Computed values

PBEsol run on TiRuPtCu (Pmmm) (remark: doubtful) finished: DOS within ~0.4 eV of E_F = 0.702 states/eV per atom
PBE run on ordered PbGe0.5Sn0.5 (P3m1) finished: DOS within ~0.4 eV of E_F = 0.335 states/eV per atom
r2SCAN run on FeCoNi (Pmm2), 1 + 1 superlattice finished: DOS within ~0.4 eV of E_F = 0.752 states/eV per atom, spin polarization ratio near the Fermi energy = -65.22 %, max. atomic spin moment m_s = 2.818 μ_B
PBE+D3(BJ) run on ordered Zr0.5Ti0.5Se2 (P-3m1), periodic 2/2 multilayer finished: DOS within ~0.4 eV of E_F = 0.270 states/eV per atom
PBE run on NbMoNi6 (P21/m), 2 + 2 superlattice finished: DOS within ~0.4 eV of E_F = 0.783 states/eV per atom
AM05 run on ordered Zr0.5Ti0.5 (P-3m1), periodic 2/2 multilayer finished: DOS within ~0.4 eV of E_F = 1.181 states/eV per atom
r2SCAN run on NiSn (P63/mmc) finished: DOS within ~0.4 eV of E_F = 0.485 states/eV per atom
PBE run on vanadium dioxide(R) finished: DOS within ~0.4 eV of E_F = 0.521 states/eV per atom, spin polarization ratio near the Fermi energy = 79.47 %, max. atomic spin moment m_s = 0.900 μ_B
r2SCAN run on MnCo3 (Pm-3m) (remark: doubtful) finished: DOS within ~0.4 eV of E_F = 1.743 states/eV per atom
PBE run on TiMoSe4 (P-6m2) finished: DOS within ~0.4 eV of E_F = 0.290 states/eV per atom
revPBE run on Si3CSn2 (Cm) finished: DOS within ~0.4 eV of E_F = 0.404 states/eV per atom
TPSS run on Fe2MnCoB4 (Pm), periodic 2/2 multilayer finished: DOS within ~0.4 eV of E_F = 0.559 states/eV per atom, spin polarization ratio near the Fermi energy = -41.78 %, max. atomic spin moment m_s = 1.845 μ_B